Zr on Al's site next to Zr on Al's site in alpha-Al2O3 [R-3c] (charge +1, spin 1/2, about D3 symmetry, nucleus: Zr with 6 O at 2.02 to 2.16 Å, part of the defect and with the most spin, mean of 2 alike) was studied in DFT-HSE06 (remark: hardly checked against measurements for such a metal; much of the isotropic part may be the PAW potential's error; the isotropic part is numerically unsure by about 3 MHz; the orbital term is left out, and may be large; the isotropic part lacks core polarization), where its principal ⁹¹Zr hyperfine value (smallest in size) equals 11.2 MHz, its principal ⁹¹Zr hyperfine value (middle in size) equals 37.6 MHz and its principal ⁹¹Zr hyperfine value (largest in size) equals 37.6 MHz.

Within r2SCAN+rVV10, the band of the bend of OH bonded to two Hf (the 3rd highest in wavenumber of 4 such; 4 modes per cell) at the reacting site after the step O-H* + HfCl4 → O-HfCl3* + HCl on hydroxylated (001) face of monoclinic-phase HfO2 with bridge-bonded OH at an areal density of 7.6 nm⁻² (1.1 nm² cell) (remark: such values missed their lab check in r2SCAN+rVV10; the product may have lower forms) is found to have a harmonic wavenumber (intensity-weighted mean) of 753 cm-1 and a harmonic wavenumber with D in place of H of 582 cm-1.

Within optB88-vdW//rev-vdW-DF2, the reaction SiH2Cl2* → SiH2Cl* + Cl* on Ru/Si-terminated CsCl-type RuSi(110) precovered with 6.2 CO per nm² (0.97 nm² cell) (remark: not checked against measurements; the surface itself rearranges) is found to have a reaction energy (each species adsorbed separately) of -0.11 eV.

Within DFT-r2SCAN, an O atom (bonded to 2 In and 1 Ga; 2.57 Å from the defect) at an O vacancy holding one H (charge +1; as H on metal; the missing O was bonded to 4 In; nearest metals In at 2.1 Å, In at 2.1 Å, In at 2.4 Å, In at 2.5 Å and Ga at 3.4 Å) in non-crystalline In-Ga oxide of metal composition In:Ga = 2:1 (remark: such values missed their lab check; a learned potential made the glass) is found to have a quadrupole coupling C_Q of ¹⁷O of 4.04 MHz and a field-gradient asymmetry η of 0.49.

tetragonal (P42/nmc) HfO2 with Y on 12.5% of the cation sites and compensating vacancies on 3.12% of the O sites (clamped to the polar phase's (001) plane at -2% biaxial strain, in its own lowest orientation, one quasi-random Hf28Y4O62 cell) was studied in DFT-r2SCAN (remark: not checked against measurements; the tetragonal cell is distorted, and is tetragonal only on average), where its mean optical permittivity equals 4.61.

Within r2SCAN on HSE06 geometries, a Sn–Pt defect pair (Sn_Si–Pt_Si) in diamond cubic Si [Fd-3m, no. 227] (charge +1, spin 1/2, about Cs symmetry, nucleus: Si with 3 Si at 2.33 to 2.36 Å and 1 Sn at 2.55 Å, 6.22 Å from the atom with the most spin) is found to have a net spin on the atom (in its Voronoi cell) of 0.034 electrons.

An N atom (in C8H23HfN4; bonded to 2 C and Hf; N-C 1.45 Å, N-Hf 2.03 Å) of reacted Hf(NMe2)4 (split into C8H23HfN4 (on C) and H (on C)) on hydrogen-free diamond(100) (2×1) symmetric-dimer surface (coverage 0.99 per nm²) was studied in r2SCAN on r2SCAN+rVV10 geometries (remark: other products may be lower), where its Bader charge of N (ground state) equals -1.28 e, its Bader charge of N (with the core hole, counting its charge) equals -1.21 e and its adsorbate's gain of Bader electrons with the core hole (which overstates the charge transfer) equals 0.23.

the aqueous cleavage of the Si-H bond of Si(OH)-H on an edge of a ten-atom cage cut from silicon and capped with H, as on a (100) face (a cluster model of silicon) by water (helped by NH3) (3 further explicit waters, etchant at 1 mol/L, associative path) was studied in LC-ωPBE-D3(BJ)/SMD//B3LYP-D4 (remark: this method missed its lab check; the change with temperature is unreliable; rough, as its top isn't a saddle), where its log10 of the Eyring rate per bond in s⁻¹ (80 °C, 1 mol/L of etchant) equals -0.1.